{"formula": "gas-phase reaction between RuOF₄ and NH₃ yielding the addition product Ru(NH₂)(OH)F₄", "xc": "ωB97X-D3(BJ)", "remark": "spin-contaminated", "reaction entropy at 298 K and 1 bar [J/(mol K)]": -110.6, "zero-point contribution to the reaction enthalpy [kJ/mol]": -0.8}
{"formula": "gas-phase ligand exchange Rh(Me-amd)(CO)2 + AlH3 → RhH(CO)2 + AlH2(Me-amd)", "case": "Me-amd: N,N'-dimethylacetamidinate", "xc": "ωB97X-D3(BJ)", "reaction entropy at 298 K and 1 bar [J/(mol K)]": 38.9, "zero-point contribution to the reaction enthalpy [kJ/mol]": 3.7}
{"formula": "the gas-phase abstraction Ni(tmeda)Cl2 + CH3 → Ni(CH3N(CH3)CH2CHN(CH3)CH3)Cl2 + CH4", "case": "tmeda: tetramethylethylenediamine", "xc": "ωB97X-D3(BJ)", "remark": "spin-contaminated", "reaction entropy at 298 K and 1 bar [J/(mol K)]": 9.0, "zero-point contribution to the reaction enthalpy [kJ/mol]": 3.3}
{"formula": "the gas-phase ligand exchange BCl3 + Al(N(CH3)2)3 → BCl2N(CH3)2 + Al(N(CH3)2)2Cl", "xc": "ωB97X-D3(BJ)", "reaction entropy at 298 K and 1 bar [J/(mol K)]": 19.7, "zero-point contribution to the reaction enthalpy [kJ/mol]": 6.0}